{"compound": "clean TiN(100) vs. amorphous Si3N4 (4.3 NH2/nm², 4.3 NH/nm²)", "system": "initial uptake of RuO4 after the inhibitor HCOOH (100 Pa; a layer with a one-molecule gap in each cell wherever it stays), precursor pressure of 10 Pa", "method": "transition-state theory on rev-vdW-DF2//r²SCAN+rVV10 (no better than guessing on published processes)", "remark": "this method missed its lab check on sticking probabilities; first steps on ideal surfaces, not a film's selectivity; one patch of a glass that a learned potential made; the slab has a lower form; this approach missed its lab check on selectivity; uptake on Si3N4 may be too low; uptake on TiN(100) may be too high", "decimal log of the ratio of uptake rates on TiN(100) and on Si3N4 at 150 °C": 5.4, "decimal log of the ratio of uptake rates on TiN(100) and on Si3N4 at 250 °C": 5.1, "decimal log of the ratio of uptake rates on TiN(100) and on Si3N4 at 350 °C": 5.0}